DFT results

| Formula | Symmetry | Case | Method | Remark | Result |
|---|---|---|---|---|---|
| Cs2CdS2O6 | R-3m | - | GGA-PBE | - | volume 19.2 Å³ per atom |
| YSc₅N₆ | P2/m, #10 | - | LAK | doubtful | mean electron effective mass 0.24 electron masses |
| Ni₄InBi | P-6m2, #187 | 8 GPa | PET-OMat-S (machine-learned potential) | - | volume 13.9 Å³ per atom |
| ScHF₂ | P4/mmm, #123 | - | GGA-PBEsol | - | lattice constant a 4.002 Å; lattice constant c 3.890 Å; density 2.238 g/cm³; mean distance to the nearest neighbour 1.973 Å |